Task: estimate the r2SCAN meta-GGA result for Fe2Co3Zn (Cmmm).
Answer: CIELAB lightness 80, a* (CIELAB colour) 3, b* value 2 and chroma (C*_ab) 4

Q: What does r2SCAN meta-GGA give for CaAgSn₂ (Cmcm)?
A: The mean Bader charge on calcium atoms is 1.37 e, the mean Bader charge on silver atoms is -0.50 e and the mean Bader charge on tin atoms is -0.44 e.

Q: What does r2SCAN meta-GGA give for Co₂RhIr (I-4m2)?
A: The magnetic moment at the Rh site is 0.17 μB and the magnetic moment at the Ir site is 0.39 μB.

Task: estimate the r2SCAN+rVV10 result for Ca₄SbAs₂ (I-42d).
Answer: interband imaginary permittivity ε″ at 0.5 eV 43, interband imaginary permittivity ε″ at 0.75 eV 13, interband imaginary permittivity ε″ at 1 eV 5.7, interband imaginary permittivity ε″ at 1.25 eV 4.9, interband imaginary permittivity ε″ at 1.5 eV 1.9 and interband imaginary permittivity ε″ at 2 eV 0.30

Q: What does r2SCAN meta-GGA give for AgAu₃ZnGa (P2₁/m)?
A: The ρλ along the worst axis is 13.4 ×10⁻¹⁶ Ω m².

Task: estimate the r2SCAN meta-GGA result for TiNbMnCo (P4mm).
Answer: interband imaginary permittivity ε″ at 0.5 eV 45, interband imaginary permittivity ε″ at 0.75 eV 20, interband imaginary permittivity ε″ at 1 eV 23, interband imaginary permittivity ε″ at 1.25 eV 20, interband imaginary permittivity ε″ at 1.5 eV 24 and interband imaginary permittivity ε″ at 2 eV 30

Task: estimate the r2SCAN meta-GGA result for MgPdZn (Imma).
Answer: real part of the relative permittivity at 633 nm -8.3 and Im(ε) at 633 nm 12

Task: estimate the r2SCAN + SOC result for ZrVSn (P4/nmm).
Answer: orbital contribution to the V magnetic moment with spins oriented along the c axis -0.032 μB and V orbital moment for magnetization along the a axis -0.032 μB